DFT results

Formula, Symmetry, Theory, DOS near EF (about ±0.4 eV) [states/eV per atom], Isotropic shear modulus μ (Hill approximation) [GPa], Hill-averaged Young's modulus [GPa], Maximum zone-centre phonon frequency ω_max of the modelled cell [cm⁻¹], Voigt-Reuss-Hill Poisson ratio ν_VRH, Aggregate compressional wave velocity VP [km s⁻¹]
Y6P2As3Sb, C2/m, DFT-PBEsol, 0.138, 51.80, 128.2, 270.2, 0.238, 5.258